Computed values

orthorhombic VCs2O3 (space group Cmcm) / r2SCAN+U / density 4.44 g/cm³ / energy above competing phases 67 meV/atom
tetragonal CuTlO (space group I4_1/a) / r2SCAN+U / density 8.19 g/cm³ / energy above competing phases 23 meV/atom
trigonal Cd6Nd2O9 (space group P-31m) / r2SCAN / density 6.43 g/cm³ / energy above competing phases 123 meV/atom
NaHf4TiCo5Sb4Te2 (space group P3m1) / r2SCAN / density 9.06 g/cm³ / cohesive energy 4.80 eV/atom
orthorhombic SrNa2N6 (space group Immm) / r2SCAN / density 2.82 g/cm³ / energy above competing phases 70 meV/atom / cohesive energy 3.87 eV/atom / states at Fermi level 0.38 per eV per atom
HfBeSi (space group P-6m2) / r2SCAN+rVV10 / density 8.55 g/cm³ / energy above competing phases -88 meV/atom / cohesive energy 5.83 eV/atom / states at Fermi level 0.09 per eV per atom
hexagonal WO2 (space group P-6m2) / r2SCAN+rVV10 / density 9.72 g/cm³ / energy above competing phases 74 meV/atom / cohesive energy 6.77 eV/atom [experiment: WO2 (P21/c): density = 11.05 g/cm³, cohesive energy = 6.63 eV per atom (atomization enthalpy at 298 K, from measured heats, thermochemical cycle)]
orthorhombic AlInF4 (space group Pmc2_1) / r2SCAN / density 4.28 g/cm³ / energy above competing phases 27 meV/atom / cohesive energy 4.75 eV/atom